DFT results

C40 Si2V was studied in DFT-PBEsol, where its density equals 4.725 g/cm³, its mean distance to the nearest neighbour equals 2.477 Å, its lattice constant a equals 4.538 Å, its lattice constant c equals 6.332 Å and its mean distance from the V site to its 10 nearest neighbours equals 2.569 Å. As measured, it has a density of 4.7 g/cm³ (hexagonal) and a = 4.56, c = 6.36 Å (C40).
Within rev-vdW-DF2, ordered ReSe0.25Te1.75 (#156) is found to have a density of 9.393 g/cm³, a mean distance to the nearest neighbour of 2.674 Å, a lattice constant a of 3.640 Å, a lattice constant c of 26.45 Å and a mean distance from the Re site to its 6 nearest neighbours of 2.681 Å.